Simulation summary

HfTiO4 (space group Pc, no. 7), -1.5% uniaxial strain along [001] | PBEsol | elastic strain energy: 2.512 meV atom⁻¹ | uniaxial stress σ (positive in tension): -4.839 GPa
Al2PAs (space group R3m, no. 160), -1.5% biaxial strain in the (0001) plane | GFN1-xTB (tight binding) | elastic strain energy: 4.605 meV atom⁻¹ | mean in-plane stress (negative in compression): -2.341 GPa
CoNiSi4 (space group C2/m, no. 12), -1.2% uniaxial strain along [100] | PET-OMat-S (machine-learned potential) | elastic strain energy: 0.938 meV atom⁻¹ | uniaxial stress σ (positive in tension): -1.974 GPa
Rb2ScAgBr6 (space group Fm-3m, no. 225), +4.5% biaxial strain in the (111) plane | PET-OMat-S (machine-learned potential) | elastic strain energy: 11.94 meV atom⁻¹ | mean in-plane stress (negative in compression): 1.183 GPa
Hf3Al3C5 (space group P6_3/mmc, no. 194), +1% biaxial strain in the (0001) plane, other dimensions held | PET-OMAD-S (machine-learned potential) | elastic strain energy: 3.790 meV atom⁻¹ | mean in-plane stress (negative in compression): 5.062 GPa
SiGe (space group Pmma, no. 51), -3% biaxial strain in the (010) plane, other dimensions held | Tersoff (force field) | elastic strain energy: 27.56 meV atom⁻¹ | mean in-plane stress (negative in compression): -7.382 GPa
SnGeO4 (space group Cmmm, no. 65), +3% uniaxial strain along [001] | LDA | elastic strain energy: 9.323 meV atom⁻¹ | uniaxial stress σ (positive in tension): 9.433 GPa
MnFeSSe, 2D sheet, +1.2% uniaxial strain in its plane, at right angles to a shortest lattice vector | SevenNet-0 (machine-learned potential) | elastic strain energy: 0.422 meV atom⁻¹ | σ2D (uniaxial, tensile positive): 0.357 N/m
TiTaNbRu3 (space group Pmm2, no. 25), -0.75% biaxial strain in the (001) plane | PET-OMAD-S (machine-learned potential) | elastic strain energy: 0.691 meV atom⁻¹ | mean in-plane stress (negative in compression): -1.071 GPa
La2YAl3O9 (space group P4/mmm, no. 123), +0.75% biaxial strain in the (001) plane | PBE | elastic strain energy: 1.362 meV atom⁻¹ | mean in-plane stress (negative in compression): 2.701 GPa
TiMoCoAu (space group P4mm, no. 99), +1.6% biaxial strain in the (001) plane, other dimensions held | PET-OMAD-S (machine-learned potential) | elastic strain energy: 10.02 meV atom⁻¹ | mean in-plane stress (negative in compression): 6.733 GPa
HgZnS2 (space group P3m1, no. 156), -1.6% uniaxial strain along [0001] | PW91 | elastic strain energy: 1.573 meV atom⁻¹ | uniaxial stress σ (positive in tension): -1.332 GPa